Si, substitutional sulfur dopant neighboring a substitutional tellurium dopant, lowest-energy configuration for each charge state | HSE06 | (2+/+) defect level above the top of the valence band 0.80 eV | pressure dependence of the (+2/+1) level above E_V, d(E_T − E_V)/dP -9 meV/GPa | pressure coefficient of E_C − ε(+2/+1) -9 meV/GPa
amorphous 4:1:1 indium-gallium-zinc oxide, Ga atom (bonded to 4 O; 3.16 Å from the defect) at an O vacancy holding two H (charge 0; as two H on metals; the missing O was bonded to 4 In; nearest metals In at 2.1 Å, In at 2.2 Å, In at 2.3 Å, In at 2.4 Å and Ga at 3.2 Å) | r2SCAN (remark: not checked against measurements; a learned potential made the glass; with the core hole its sign may differ) | Ga 1s binding energy shift in the initial-state approximation, relative to the Ga mean in the pristine film -0.14 eV | initial-state Ga 1s core-level binding energy shift relative to the same atom in the defect-free structure -0.02 eV
cleavage of CH3CH(CH3)OH* into CH3CH(CH3)O* and H* on the (0001) face of ruthenium predosed with 1.9 chd per square nanometre, 1.59 nm² cell, chd: 1,3-cyclohexadiene | optB88-vdW//rev-vdW-DF2 (remark: the same calculation in rev-vdW-DF2 missed its lab check on clean surfaces' barriers; any barrier to entering the layer is left out) | E_a,app (from the gas-phase reactant) -0.34 eV
amorphous InGaZnO4, In atom (bonded to 5 O; to 6 O without the defect; 2.37 Å from the defect) at an O vacancy with one H 4.1 Å away (charge -1; as H on metal; the missing O was bonded to 2 Ga and 1 Zn; the metals nearest to the vacant site are In at 2.0 Å, In at 2.1 Å, In at 2.4 Å, Ga at 2.8 Å and Ga at 3.5 Å) | HSE06 on r²SCAN geometries (remark: such values missed their lab check, which had only other elements; a learned potential made the glass; it may ionize in a larger cell; metals trap two of the electrons, and in HSE06 such forms are almost never as stable as charge +1) | ¹¹⁵In NQCC (C_Q) -365 MHz
polar Pca2₁ phase of ZrO2 doped with C on 1.56% of anion sites and compensated by vacancies on 1.56% of O sites, mechanically free, Zr32CO62 cell, monodomain, long axis as 1, polarization as 3, sign of P taken from the fluorite reference | r²SCAN+rVV10 (remark: not checked against measurements) | piezoelectric stress coefficient e33 -1.20 C m⁻² | piezoelectric stress coefficient e31 -1.28 C m⁻² | piezoelectric stress coefficient e32 -1.60 C m⁻² | piezoelectric stress coefficient e15 -0.13 C m⁻² | piezoelectric stress coefficient e24 0.88 C m⁻²
SiC [F-43m], in biaxial tension in (110), equal strains in the plane, free along its normal | r2SCAN | average in-plane true stress at 12% biaxial strain 42.9 GPa | average in-plane true stress at 14% biaxial strain 45.2 GPa | average in-plane true stress at 16% biaxial strain 46.4 GPa | average in-plane true stress at 18% biaxial strain 46.5 GPa | average in-plane true stress at 20% biaxial strain 45.6 GPa | average in-plane true stress at 22% biaxial strain 43.8 GPa
binding of Br⁻ to [ZnBr(H2O)5]⁺ in water to give [ZnBr2(H2O)2] and 3 H2O | PBE0-D3(BJ)/SMD//B3LYP-D4 with no outer waters (remark: the same calculation in ωB97M-V/SMD missed its lab check; the method's mean absolute error on like measurements is 10.0 log units) | base-10 logarithm of the binding constant K at 25 °C 11.0
sinoite (Si2N2O), bismuth at the silicon position, N↑ − N↓ equivalent to 0 μB at q = +1 and 1 μB at q = 0 | HSE06 | (+/0) defect level above the top of the valence band 1.90 eV | (+/0) defect level below the bottom of the conduction band 4.70 eV
CoSi [P213], freestanding 0.76-nm-thick (111)-oriented thin film, top surface Co-terminated (cut 0.71 Å above the next Si layer), bottom surface different, 12 atomic layers, ordered Cl coverage of 3 nm⁻² on top only, 300 K, I ∥ [10-1] | RPBE on rescaled r²SCAN geometries (remark: not checked against measurements; functionals differ widely on its moments) | ballistic conductance per unit width at E − E_F = -0.2 eV 2.14 G₀/nm | ballistic conductance per unit width at E − E_F = -0.1 eV 2.06 G₀/nm | ballistic conductance per unit width at E − E_F = +0.1 eV 3.03 G₀/nm | ballistic conductance per unit width at E − E_F = +0.2 eV 2.04 G₀/nm
non-polar orthorhombic (Pbcn) ZrO2 with Se on 3.12% of the anion sites, stress-free, Zr32O62Se2 cell | r²SCAN+rVV10 | average QTAIM atomic charge of Zr 2.67 e | average QTAIM atomic charge of O -1.34 e | average QTAIM atomic charge of Se -1.07 e
Co on Mo's site beside O on S's site in free-standing monolayer 2H-MoS2 | HSE06 (remark: the spin is unsure; such sites, shapes and spins missed their lab check) | total spin magnetization for charge state +1 0.0 Bohr magnetons
c-In2O3, boron at the indium position, C2-symmetric In site, q = +3, 1 unpaired electron(s), off-centre B, no free-carrier scattering, 1×10²⁰ cm⁻³ | r²SCAN + T-matrix and Boltzmann transport (remark: this method missed its lab check on dopants that give free carriers; leaves out scattering by the defect's spin or reorientation) | κ_lat at 300 K with the defects modeled as pure mass disorder 12.8 W m-1 K-1
thermal ALD of Mo on Mo(110) from MoH2(EtCp)2, then O2, then CH3OH, doses: 10 Pa for 2 s then 100 Pa for 10 s then 100 Pa for 10 s, with 5 s purges | a mean-field microkinetic model on RPBE//rev-vdW-DF2 (worse than guessing on published processes) (remark: this model missed its lab check; the precursor already loosens a ligand as it lands; the model has no sink for the precursor's carbon, so any that stays limits growth; saturation is unsure, as dense layers rebuild the surface; self-limited growth; the precursor alone deposits more if its residues can form a compound) | net Mo atom uptake per ALD cycle at 400 °C 2.0 atoms/nm²
isolated slab with 6 metal-atom layers built from bulk P42/nmc HfO2 in the (101) orientation, indexed on a 3.6 × 3.6 × 5.2 Å cell, with 2 H2O taken up on each face, doped with 1 Ti for Hf per 45 Å² cell, dopants in the second cation layer at the face with the lower vacuum level before doping | r²SCAN on r²SCAN+rVV10 geometries (remark: not checked against measurements; the doped film is only metastable) | solution energy with chemical potentials set by rutile TiO2 and m-HfO2 -0.032 eV per Ti
Si monovacancy near the interface between Si4O5N2 and Si(001), d = 0.6 Å into Si from interface 2, site coordinated by 2 O and 2 Si atoms | HISS (remark: one site in one model; shallow levels aren't counted; a nearby site is lower; a lower state of another sort isn't counted; the defect moves or rebonds away from this site; includes a wider rearrangement of the stack; its rebonding leaves an atom further out short of a bond) | energetically favored charge state with E_F at the VBM of silicon 0.00 e
amorphous oxide of Ga and Zn in the atomic ratio 5:1, O atom (neighbours Ga at 1.85 Å (which has 4 O), Ga at 1.87 Å (4 O), Ga at 1.91 Å (4 O)), defect-free quenched configuration #4, spectral broadening 1 eV, measured ZnO peak used as the energy calibration standard | r²SCAN with a full core hole (remark: not checked against measurements; a learned potential made the glass) | σ_peak (O K-edge absorption, 1st of 3 peaks) 1.28 Mb | O K-edge XAS peak cross-section (peak 2 of 3) 0.86 Mb | O K-edge NEXAFS cross section at the 3rd of 3 maxima 0.43 Mb
single Mo adatom on Zn-substituted Al(111) (Zn in 1/4 of the top layer) | r²SCAN+rVV10 (remark: a lower site may have been missed; functionals disagree on its spin; the added element's arrangement is assumed) | d_TS(ad–Al), shortest, lowest-barrier hop 2.50 Å | z_TS − z_top(clean) for the lowest-barrier hop 1.69 Å | abs(μ_spin) on the adatom (Hirshfeld, easiest-hop saddle) 3.03 Bohr magnetons
HfZrO4 [P-1], Co on Hf's site, an ordered alloy | r²SCAN with HSE06 band edges (remark: a charge may not be stable; the carriers may be the host's own; a further charge may be stable; this method missed its lab check) | lowest stable charge state q -3 e
a bilayer of α-In2Se3-type In2S3 (fourfold side down) on α-In2Se3-type In2S3 (fourfold side up) in AcBbA BcCaB stacking, at -4% biaxial strain, sites lettered from the bottom, anions in capitals | LDA (remark: not checked against measurements; a layer's own planes slip at some shifts, so it may keep its form only by symmetry) | vertical distance between the nearest atomic planes of adjacent layers 2.890 Å | potential step (top vacuum minus bottom vacuum) -8.0 mV | rigid-layer shear (C) mode frequency 13.8 cm-1 | layer-breathing mode (LBM) frequency for rigid layers 25.3 cm-1 | mean on-site electrostatic potential of the top layer with respect to that of the bottom layer -9.9 mV
γ-InSe, interstitial carbon | r²SCAN+rVV10 (remark: the spin is unsure; a lower state may be missing) | number of unpaired electrons (q = -1) 1 | C local moment for q = +1 (PAW sphere) 0.13 Bohr magnetons | C local moment for q = -1 (PAW sphere) 0.07 Bohr magnetons
Si–H bond scission by HF(aq) in the SiH(SiH3)(OH)–H cluster model of Si, 1 M etchant, 3 more waters treated explicitly, associative channel | DLPNO-CCSD(T)/CBS//B3LYP-D4 plus ωB97M-V/SMD solvation (remark: this method missed its lab check; the change with temperature is unreliable) | log10 of the Eyring rate constant per bond (s⁻¹) at 80 °C and 1 M etchant 0.7
amorphous oxide of Ga and Zn in the atomic ratio 1:1, O atom (bonded to 2 Ga and 1 Zn; 3.65 Å from the defect) at interstitial H (charge -1; as H on metal; nearest metals Zn at 1.6 Å, Zn at 1.8 Å, Ga at 2.8 Å, Zn at 2.9 Å and Zn at 2.9 Å) | LAK on r²SCAN geometries (remark: such values missed their lab check; a learned potential made the glass; usually not the lowest form at this charge) | ¹⁷O QCC (C_Q) 5.44 MHz
GaN, strontium at the gallium position, charge 0, spin 1/2, about Cs symmetry, nucleus: Ga with 4 N at 1.93 to 1.95 Å, 3.29 Å from the atom with the most spin | DD-PBE0 on HSE06 geometries (remark: the isotropic part lacks core polarization) | A_iso(⁶⁹Ga) -7.28 MHz | Ga-69 dipolar hyperfine constant A_dip (A∥ = A_iso + 2A_dip) 0.55 MHz
gaseous BH2(NiPr2), name: (diisopropylamino)borane | binary-encounter-Bethe (BEB) theory on Hartree-Fock orbitals with an ωB97M-V threshold (remark: not checked against measurements) | electron-impact total ionization cross section (TICS) at 70 eV 20.0 Å² | electron-impact total ionization cross section (TICS) at 100 eV 19.6 Å² | electron-impact total ionization cross section (TICS) at 200 eV 15.5 Å² | electron-impact total ionization cross section (TICS) at 500 eV 9.11 Å² | electron-impact total ionization cross section (TICS) at 1000 eV 5.52 Å²